First-principles data

PET-MAD, harmonic, on a structure that the potential relaxed and DFT didn't run on CsRhP (space group P4/nmm) finished: lowest optical phonon at Γ (negative if imaginary) by a learned potential = 41 cm⁻¹, highest phonon at Γ without the LO shift by a learned potential = 376 cm⁻¹, lowest phonon among the waves that double the cell (negative if imaginary) by a learned potential = -10 cm⁻¹, most imaginary phonon (negative, or 0 if there is none) by a learned potential = -10 cm⁻¹, top of the phonon spectrum by a learned potential = 376 cm⁻¹
a learned potential, harmonic, on a structure that the potential relaxed and DFT didn't run on NaAgSc2O4 (space group P-3m1) finished: lowest optical phonon at Γ (negative if imaginary) by a learned potential = 65 cm⁻¹, highest phonon at Γ without the LO shift by a learned potential = 693 cm⁻¹, lowest phonon among the waves that double the cell (negative if imaginary) by a learned potential = 21 cm⁻¹, most imaginary phonon (negative, or 0 if there is none) by a learned potential = 0 cm⁻¹, top of the phonon spectrum by a learned potential = 732 cm⁻¹, mean phonon frequency by a learned potential = 334 cm⁻¹
PET-MAD, harmonic (on a structure that the potential relaxed and DFT didn't) run on SrSi4O9 (space group P-6c2), element: Sr finished: lowest optical phonon at Γ (negative if imaginary) by a learned potential = 84 cm⁻¹, highest phonon at Γ without the LO shift by a learned potential = 1143 cm⁻¹, lowest phonon among the waves that double the cell (negative if imaginary) by a learned potential = 30 cm⁻¹, most imaginary phonon (negative, or 0 if there is none) by a learned potential = 0 cm⁻¹, top of the phonon spectrum by a learned potential = 1169 cm⁻¹, mean phonon frequency by a learned potential = 513 cm⁻¹
a learned potential, harmonic, on a structure that the potential relaxed and DFT didn't run on BiIrWO6 (space group Pna21) finished: lowest optical phonon at Γ (negative if imaginary) by a learned potential = 41 cm⁻¹, highest phonon at Γ without the LO shift by a learned potential = 907 cm⁻¹, lowest phonon among the waves that double the cell (negative if imaginary) by a learned potential = 30 cm⁻¹, most imaginary phonon (negative, or 0 if there is none) by a learned potential = 0 cm⁻¹, top of the phonon spectrum by a learned potential = 907 cm⁻¹, mean phonon frequency by a learned potential = 362 cm⁻¹
a learned potential, harmonic, on a structure that the potential relaxed and DFT didn't run on NaLuO2 (space group C2/m) finished: lowest optical phonon at Γ (negative if imaginary) by a learned potential = 77 cm⁻¹, highest phonon at Γ without the LO shift by a learned potential = 601 cm⁻¹, lowest phonon among the waves that double the cell (negative if imaginary) by a learned potential = 45 cm⁻¹, most imaginary phonon (negative, or 0 if there is none) by a learned potential = 0 cm⁻¹, top of the phonon spectrum by a learned potential = 603 cm⁻¹, mean phonon frequency by a learned potential = 293 cm⁻¹